First-principles data

At the PET-OMat-S (machine-learned potential) level, LiGe2As3 (space group Imm2) (remark: without LO-TO splitting) shows an ω_max(Γ) of 391 cm⁻¹.
According to r2SCAN, PtHg7 (space group Fm-3m) has a DOS within ~0.2 eV of E_F of 0.439 states/eV per atom.